{"compound": "cubic indium(III) oxide", "system": "point defect Si(O), charge +4, Si relaxed off the site, like an interstitial beside a vacancy", "method": "PBEsol", "minimum principal value of the onsite force-constant tensor Φ_ii of the silicon atom [eV/Å²]": 37.0, "middle eigenvalue of the on-site force-constant matrix of Si [eV/Å²]": 43.4, "on-site force constant of Si along the stiffest direction [eV/Å²]": 44.1}
{"compound": "beta-Ga2O3", "space_group": "C2/m", "system": "interstitial Si, charge +4", "method": "PBEsol", "remark": "rough, as a distortion around the defect is nearly unstable", "minimum principal value of the onsite force-constant tensor Φ_ii of the silicon atom [eV/Å²]": 36.7, "middle eigenvalue of the on-site force-constant matrix of Si [eV/Å²]": 38.6, "on-site force constant of Si along the stiffest direction [eV/Å²]": 45.6}